C (space group Fd-3m), Cl on C's site, charge -2, spin 1/2, about Cs symmetry, nucleus: C with 4 C at 1.53 to 1.54 Å, 3.73 Å from the atom with the most spin, mean of 2 alike by DD-PBE0 on HSE06 geometries => isotropic ¹³C hyperfine coupling constant 17.5 MHz, anisotropic ¹³C HFC A$_{aniso}$ (A∥ = A$_{iso}$ + 2A_aniso) 1.10 MHz, spin-up minus spin-down electron count in the atom's Voronoi cell 0.010 electrons
zinc blende silicon carbide, complex formed by a silicon vacancy defect and nitrogen substituting for carbon, 3C polytype, charge 0, spin 3/2, about C3v symmetry, nucleus: C with 4 Si at 1.88 to 1.90 Å, 2.91 Å from the atom with the most spin, mean of 3 alike by DD-PBE0 on HSE06 geometries (remark: a state with opposed spins is lower; not HSE06's ground state) => isotropic ¹³C hyperfine coupling constant 5.97 MHz, anisotropic ¹³C HFC A$_{aniso}$ (A∥ = A$_{iso}$ + 2A_aniso) 1.69 MHz, spin-up minus spin-down electron count in the atom's Voronoi cell 0.045 electrons
diamond cubic Si (space group Fd-3m), C on Si's site next to interstitial N, charge 0, spin 1/2, about C1 symmetry, nucleus: C with 4 Si at 1.91 to 2.01 Å, part of the defect, 1.91 Å from the atom with the most spin by hybrid DFT (HSE06) => isotropic ¹³C hyperfine coupling constant 31.7 MHz, anisotropic ¹³C HFC A$_{aniso}$ (A∥ = A$_{iso}$ + 2A_aniso) 2.51 MHz, spin-up minus spin-down electron count in the atom's Voronoi cell 0.034 electrons, local s-channel spin population (PAW-sphere projection) 0.004 electrons, l = 1 component of the spin population in the atom's PAW sphere 0.009 electrons
β-silicon nitride, carbon interstitial defect, charge +1, spin 1/2, about C1 symmetry, nucleus: C with 2 N at 1.36 to 1.50 Å and 1 Si at 1.82 Å, part of the defect and with the most spin by r²SCAN on HSE06 geometries (remark: in a test radical the isotropic part was over 25% off the all-electron value) => isotropic ¹³C hyperfine coupling constant 157 MHz, anisotropic ¹³C HFC A$_{aniso}$ (A∥ = A$_{iso}$ + 2A_aniso) 74.8 MHz